* Sc3RuC4 [Immm]: LDA N(E) within ~0.2 eV of E_F 0.342 states/eV per atom
* CuSrBaO₃ [Imm2]: r²SCAN+D4 N(E) within ~0.2 eV of E_F 0.115 states/eV per atom
* MgCuPI [P4/mmm], on the lattice of MgCuPBr: r2SCAN N(E) within ~0.2 eV of E_F 0.530 states/eV per atom
* CdPbTe₂ [R3̄m], -1.2% uniaxial strain along [0001]: LDA N(E) within ~0.2 eV of E_F 0.150 states/eV per atom, average Fermi velocity 5.168 10⁵ m/s, energy relative to the unstrained structure 0.563 meV per atom, stress along the uniaxial loading direction (positive for tension) -0.514 GPa